Simulation summary

wurtzite aluminum nitride [P6_3mc, No. 186], substitutional Ru on the Al site, charge -2, spin 3/2, about C3v symmetry, nucleus: Ru with 4 N at 2.16 to 2.21 Å, part of the defect and with the most spin | DFT-HSE06 (remark: transition-metal guests' couplings missed their lab check; the orbital term is left out, and may be large) | isotropic ¹⁰¹Ru hyperfine coupling a: 49.6 MHz | axial ¹⁰¹Ru hyperfine coupling b (A∥ = a + 2b): -2.85 MHz